| formula | space group | case | method | calculated energy band gap [eV] |
|---|---|---|---|---|
| (11-20)-oriented Y3AsS2 surface | P-3m1 | 3.9 Å film | HSE12 | 0.0 |
| (110)-oriented RhCu4Al5 surface | P4/m | 9.3 Å film | r2SCAN meta-GGA | 0.0 |
| BaLaNO | R3m | (11-20) surface, 5.7 Å film | HISS | 1.7 |
| (110)-oriented Ga3As2Sb surface | Cmc21 | 4.0 Å film | r2SCAN meta-GGA | 2.0 |
| (010)-oriented Ca2ScBiO6 surface | P21/c | 11.5 Å film | DFT-LDA | 1.5 |
| (11-20)-oriented Hf3NbAl2C2 surface | P3m1 | 8.0 Å film | HSE06 hybrid DFT | 0.0 |
| (110)-oriented NbRhCoGa surface | F-43m | 10.7 Å film | r2SCAN meta-GGA | 0.0 |
| Os2B3 | P63/mmc | - | HSE06 hybrid DFT | 0.0 |